Simulation summary

Q: What does LAK on r2SCAN geometries give for InGaZnO4 (R3m) with Sb on 4% of the Zn sites (4.9×10²⁰ cm⁻³) (crystal with Ga and Zn in separate layers, periodic array of neutral dopants, at the undoped r2SCAN lattice, site symmetry m, no spin-orbit coupling) (remark: not checked against measurements)?
A: The calculated centroid of the Sb s-derived gap state above the VBM is 1.30 eV, the calculated Sb-s impurity band bottom relative to EV is 1.17 eV, the calculated upper limit of the Sb s impurity level in the bandgap, referenced to the VBM is 1.33 eV, the occupancy of the Sb s gap level is 100 % and the Sb-atom weight of the Sb s gap level is 30 %.